We ran r2SCAN+rVV10 on I-43d Sc<sub>4</sub>C<sub>3</sub>(100) on I4/mmm CaO<sub>2</sub>(001) and found that its work of separation is 7.66 J/m², its shortest distance across is 1.47 Å and its interface dipole is -0.515 eV.

When Immm Rb<sub>2</sub>PtS<sub>2</sub>(001) on P-31m CaSb<sub>2</sub>O<sub>6</sub>(10-12) is calculated with r2SCAN+rVV10, the work of separation is 0.704 J/m², the shortest distance across is 2.69 Å and the interface dipole is -2.88 eV.

When I4<sub>1</sub>/amd ScVO<sub>4</sub>(100) on Imma MgB<sub>7</sub>(011) is calculated with r2SCAN+rVV10, the work of separation is 1.41 J/m², the shortest distance across is 1.44 Å and the interface dipole is -0.0513 eV.

When P6<sub>3</sub>/mmc Ru(0001) on R-3m NaHoS<sub>2</sub>(0001) is calculated with r2SCAN+rVV10 (remark: this method failed a lab check: work of separation), the work of separation is 0.472 J/m².

When Fm-3m ZrO<sub>2</sub>(111) on P-3m1 MgO<sub>2</sub>H<sub>2</sub>(0001) is calculated with r2SCAN+rVV10, the work of separation is 0.412 J/m², the shortest distance across is 1.87 Å and the interface dipole is 0.623 eV.

We ran r2SCAN+rVV10 on Fm-3m InTe(110) on P2<sub>1</sub>/m Pt<sub>6</sub>Si<sub>5</sub>(001) and found that its work of separation is 1.60 J/m², its shortest distance across is 2.68 Å and its contact potential is -0.734 eV.

We ran r2SCAN+rVV10 on Fm-3m Al(100) on Pa-3 PtP<sub>2</sub>(100) (remark: this method failed a lab check: work of separation) and found that its work of separation is 2.58 J/m².

We ran r2SCAN+rVV10 on bilayer Ta2NiSe6 (remark: this method failed a lab check: work of separation) and found that its work of separation is 0.325 J/m².

We ran r2SCAN+rVV10 on the W(110)–Ga-terminated Ti<sub>2</sub>GaC(0001) interface and found that its work of separation is 4.72 J/m², its work of adhesion (at most twice the metal's surface energy) is 4.72 J/m², its contact angle is 78.0 degrees and its spacing is 2.12 Å.

When Fd-3m PrPt<sub>2</sub>(111) on P4/mmm TaRu(110), lattice match 2 is calculated with r2SCAN+rVV10, the work of separation is 3.64 J/m², the shortest distance across is 2.56 Å and the contact potential is -0.695 eV.

We ran r2SCAN+rVV10 on P6<sub>3</sub>/mmc LiO(10-12) on R-3m CuRhO<sub>2</sub>(01-12) and found that its work of separation is 2.17 J/m², its shortest distance across is 1.86 Å and its interface dipole is 0.00744 eV.

We ran r2SCAN+rVV10 on P6<sub>3</sub>mc BeO(10-10) on R-3m KTbS<sub>2</sub>(10-14) and found that its work of separation is 1.14 J/m², its shortest distance across is 2.29 Å and its interface dipole is 0.564 eV.

We ran r2SCAN+rVV10 on I4/mmm TiAl<sub>3</sub>(001) on Pm-3m ScF<sub>3</sub>(100) (remark: this method failed a lab check: work of separation) and found that its work of separation is 0.691 J/m².

When P2<sub>1</sub>/m PbTi<sub>3</sub>O<sub>7</sub>(001) on F-43m BAs(111)B is calculated with r2SCAN+rVV10, the work of separation is 1.50 J/m², the shortest distance across is 1.36 Å and the interface dipole is -2.03 eV.

We ran r2SCAN+rVV10 on Fm-3m PbS(100) on I4/mmm Ba2ZrO4(001) and found that its work of separation is 0.942 J/m², its shortest distance across is 2.70 Å and its interface dipole is 2.23 eV.

When Os(0001) on MgO(001) (rock salt structure) is calculated with r2SCAN+rVV10 (remark: this method failed a lab check: a work of adhesion's change between two substrates), the work of separation is 0.730 J/m², the work of adhesion (at most twice the metal's surface energy) is 0.726 J/m² and the contact angle is 143 degrees.

We ran r2SCAN+rVV10 on Pnma LaLuO<sub>3</sub>(100) on P-4m2 Si<sub>3</sub>Ge(210) [diamond structure (310)] and found that its work of separation is 1.56 J/m², its shortest distance across is 1.70 Å and its interface dipole is -2.75 eV.

When Pnma Mg2SiO4(010) on F-43m BAs(110) is calculated with r2SCAN+rVV10, the work of separation is 1.36 J/m², the shortest distance across is 1.45 Å and the interface dipole is -1.64 eV.

When P6<sub>3</sub>/mmc Ti<sub>2</sub>AlN(0001) on Pnma Co<sub>2</sub>Si(100) is calculated with r2SCAN+rVV10, the work of separation is 5.47 J/m², the shortest distance across is 2.15 Å and the contact potential is 0.817 eV.

We ran r2SCAN+rVV10 on P6<sub>3</sub>/mmc Zr(0001) on P6<sub>3</sub>/mmc Sr(0001) and found that its work of separation is 1.69 J/m², its shortest distance across is 3.23 Å and its contact potential is 1.57 eV.

We ran r2SCAN+rVV10 on Fm-3m Ir(111) on R-3m AgScO2(01-12) (remark: this method failed a lab check: work of separation) and found that its work of separation is 1.55 J/m².

When P-3m1 HfS<sub>2</sub>(0001) on P6<sub>3</sub>mc InN(0001)A is calculated with r2SCAN+rVV10, the work of separation is 1.10 J/m² and the shortest distance across is 1.70 Å.

We ran r2SCAN+rVV10 on the RuAl(110)–BaO-terminated BaZrO<sub>3</sub>(001) interface (remark: this method failed a lab check: a work of adhesion's change between two substrates) and found that its work of separation is 0.990 J/m², its work of adhesion (at most twice the metal's surface energy) is 0.994 J/m² and its contact angle is 129 degrees.

When Fm-3m Ni(111) on P63/mmc Ru(0001) is calculated with r2SCAN+rVV10, the work of separation is 4.78 J/m², the shortest distance across is 2.38 Å and the contact potential is 0.0460 eV.

We ran r2SCAN+rVV10 on P4/nmm Bi<sub>2</sub>OS<sub>2</sub>(001) on Fdd2 PtF<sub>4</sub>(010) and found that its work of separation is 0.732 J/m², its shortest distance across is 2.64 Å and its interface dipole is -4.05 eV.

We ran r2SCAN+rVV10 on I4/mmm In(110) on Fm-3m TaC(100) and found that its work of separation is 1.11 J/m², its shortest distance across is 2.66 Å and its contact potential is 0.393 eV.

When Cmcm ZrGe<sub>2</sub>(010) on P-42<sub>1</sub>m AgYTe<sub>2</sub>(100) is calculated with r2SCAN+rVV10 (remark: this method failed a lab check: work of separation), the work of separation is 1.25 J/m².

We ran r2SCAN+rVV10 on Pnma CaTiO3(001) on Pnma LaGaO3(001) and found that its work of separation is 3.00 J/m², its shortest distance across is 1.96 Å and its interface dipole is -0.336 eV.

When P4mm BaTiO3(100) on I4/mmm Sr2ZnN2(001) is calculated with r2SCAN+rVV10, the work of separation is 3.38 J/m².

When Fd-3m MgAl<sub>2</sub>O<sub>4</sub>(110) on Pm-3m CsCl(110) is calculated with r2SCAN+rVV10, the work of separation is 0.564 J/m², the shortest distance across is 2.39 Å and the interface dipole is 1.55 eV.

When Pm-3m LuPd(110) on Im-3m Ra(110), fit 4 is calculated with r2SCAN+rVV10, the work of separation is 1.16 J/m², the shortest distance across is 3.22 Å and the contact potential is 1.18 eV.

We ran r2SCAN+rVV10 on P6<sub>3</sub>/mmc Hf<sub>2</sub>S(0001) on Pbcn W<sub>2</sub>C(101) and found that its work of separation is 5.22 J/m², its shortest distance across is 2.24 Å and its contact potential is -0.358 eV.